Computed values

Compound	Symmetry	Case	Method	Remark	Result	observed
trigonal ReW<sub>2</sub>S<sub>2</sub>Se<sub>4</sub>	P3m1	-	r²SCAN+rVV10	-	crystal density 8.326 g cm⁻³; ⟨d$_{NN}$⟩ 2.485 Å; cell parameter a 3.301 Å; cell length c 19.73 Å; average distance from the W site to its 6 nearest neighbors 2.533 Å	-
tetragonal CdMn$_{2}$Ti	P4/mmm, No. 123	-	PBEsol	doubtful	crystal density 7.765 g cm⁻³; ⟨d$_{NN}$⟩ 2.675 Å; cell parameter a 4.098 Å; cell length c 3.440 Å; average distance from the Cd site to its 8 nearest neighbors 2.675 Å	-
Sc2CdGa2	P4/mbm	-	r2SCAN	-	crystal density 5.795 g cm⁻³; ⟨d$_{NN}$⟩ 2.689 Å	-
monoclinic Bi$_{2}$Ba$_{3}$As$_{4}$	C2/c, No. 15	-	PBEsol	-	crystal density 6.248 g cm⁻³; ⟨d$_{NN}$⟩ 2.903 Å; cell parameter a 14.36 Å; b-axis length 12.34 Å; cell length c 6.781 Å; β angle of the conventional unit cell 92.05 °	-
orthorhombic In$_{3}$BAs$_{4}$	Imm2, No. 44	-	r2SCAN	-	crystal density 5.313 g cm⁻³; ⟨d$_{NN}$⟩ 2.394 Å; cell parameter a 3.971 Å; b-axis length 12.34 Å; cell length c 8.357 Å; average distance from the As site to its first coordination shell 2.512 Å	-
Ta2WCo5Ni4	Pmm2	-	PBEsol	-	crystal density 12.85 g cm⁻³; ⟨d$_{NN}$⟩ 2.488 Å; cell parameter a 3.556 Å; b-axis length 3.656 Å; cell length c 10.68 Å; average distance from the Ta site to its 12 nearest neighbors 2.554 Å	-
NaO2I	C2/c	-	PBEsol	-	crystal density 4.672 g cm⁻³; ⟨d$_{NN}$⟩ 2.026 Å; cell parameter a 6.657 Å; b-axis length 6.578 Å; cell length c 6.752 Å; β angle of the conventional unit cell 119.0 °	-
UAl2	Fd-3m	+3% uniaxial strain along [001]	PBEsol	-	crystal density 8.596 g cm⁻³; ⟨d$_{NN}$⟩ 2.840 Å; distance from aluminum to the closest atom in its first coordination shell 2.682 Å; maximum distance from Al to its first-shell neighbors 2.727 Å; avg. transverse strain ε$_{T}$ -0.311 %	unstrained UAl2 (MgCu2 type, Fd-3m): density = 8.28 g/cm³ (X-ray diffraction)